Calculated properties

Crystal  Symmetry  System  Functional  Remark  Result
Au$_3$Cu$_2$(110) slab  I4/mmm  8.0 Å film  DFT (r2SCAN)  -  average nearest-neighbor distance 2.640 angstrom; distance between the top and bottom atomic planes of the slab 6.109 angstrom; shortest interatomic distance 2.624 angstrom
CaPd$_4$Sn$_2$(101) slab  I4/mcm  11.6 Å film  PET-OMat-S (machine-learned potential)  -  surface formation energy 0.95 J/m^2
filled skutterudite SrPt$_4$Ge$_{12}$  -  gallium substitutional on germanium, 1 in 24  DFT-PBEsol  -  ΔE$_{sub}$ 0.13 eV
CoCu2Al4  R-3m  neutral Co-on-Cu antisite, 28-atom cell, from the pure elements  DFT-PBEsol  -  ΔE$_f$ -0.33 eV
Cs$_3$CdCl$_5$  I4/mcm  neutral chlorine vacancy (6-fold site), 36-atom cell  DFT-PBEsol  -  total magnetization of the cell 1 μ_B; maximum local spin moment 0.220 μ_B
LiCrBr$_4$  P2/m  freestanding sheet, 1 layer  HISS  -  calculated band gap 2.91 eV
Ba$_2$CaMgPt$_4$Ga$_4$  C2/m  -  GAM  doubtful: it includes the strain energy of another functional's geometry  ΔE$_{mix}$ vs. P$\bar{3}$m1 BaCaPt$_2$Ga$_2$ and P$\bar{3}$m1 BaMgPt$_2$Ga$_2$ -2.757 meV atom⁻¹
La2PdCuGe2  P-6m2  -  PET-OMat-S (machine-learned potential)  -  arithmetic mean of the Voigt and Reuss shear moduli 25.71 GPa; isotropic Young's modulus in the Voigt–Reuss–Hill (VRH) scheme 69.28 GPa; elastic constant C$_{11}$ 127.2 GPa; elastic constant C$_{12}$ 73.64 GPa; elastic constant C$_{13}$ 56.67 GPa; elastic constant C$_{33}$ 80.82 GPa
Ir$_4$Bi$_3$AsS$_4$  R3  -  mBJ  -  calculated band gap 1.06 eV
cubic perovskite barium zirconate  -  phosphorus substitutional on oxygen, 8.33% P  DFT (r2SCAN)  -  total magnetization of the cell 1 μ_B; maximum local spin moment 0.481 μ_B
TaWO$_4$  Cm  neutral antisite tungsten on the tantalum sublattice, 36-atom cell  rVV10  -  density of states within about 0.4 eV of the Fermi energy 0.300 states/eV per atom
Ti$_2$CrRh  P4/mmm  -  DFT (r2SCAN)  -  density of states within about 0.4 eV of the Fermi energy 0.782 states/eV per atom
La6BiAs3Te2  P-1  neutral Te-on-As antisite (site 2 of 2), 36-atom cell  hybrid DFT (HSE06)  -  density of states within about 0.4 eV of the Fermi energy 0.332 states/eV per atom
HfTiV$_2$N$_4$(11$\bar{2}$0) slab  R3m  6.0 Å film  r²SCAN+SOC  doubtful: it includes the strain energy of another functional's geometry  surface formation energy 2.39 J/m^2
MoSi2-type Cr$_2$Al  -  copper substitutional on chromium, 1 in 18  OFR2  doubtful: it includes the strain energy of another functional's geometry  ΔE$_{sub}$ 0.43 eV
KCeSe$_4$  P4/nbm  -  DFT-PBEsol  doubtful  density of states within about 0.4 eV of the Fermi energy 1.335 states/eV per atom
perovskite strontium hafnium sulfide(100) slab  Pnma  7.0 Å film  hybrid DFT (HSE06)  -  average nearest-neighbor distance 2.513 angstrom; distance between the top and bottom atomic planes of the slab 6.066 angstrom; shortest interatomic distance 2.342 angstrom
Hf3Ti3VN7  R3m  -  PET-OMat-S (machine-learned potential)  -  E$_f$ -1.66 eV atom⁻¹
Mg$_2$Pb$_3$S$_3$Se$_2$(11$\bar{2}$0) slab  R3m  6.0 Å film  MS2  -  calculated E$_g$ (direct) 0.488 eV
Mg4Au5Al  P4/mmm  neutral Au vacancy (site 1 of 3), 40-atom cell, from the pure elements  BEEF-vdW  doubtful: it includes the strain energy of another functional's geometry  ΔE$_f$ 1.14 eV
PdSeI$_2$  P$\bar{1}$  -  SCAN+rVV10  doubtful: it includes the strain energy of another functional's geometry  E$_f$ -0.38 eV atom⁻¹
UIrSi$_3$  I4mm  neutral uranium vacancy, 25-atom cell  DFT-PBEsol  -  density of states within about 0.4 eV of the Fermi energy 1.181 states/eV per atom; spin polarisation of the electronic states near the Fermi level 64.75 %; total magnetization of the cell 7.783 μ_B; maximum local spin moment 1.736 μ_B
Ta$_2$CoSi$_2$(100) slab  C2/m  16.8 Å film  DFT (r2SCAN)  -  density of states within about 0.2 eV of the Fermi energy 0.539 states/eV per atom
ScCuSe$_2$  P$\bar{3}$m1  -  DFT (r2SCAN)  -  mean atomic volume 19.3 Å³/atom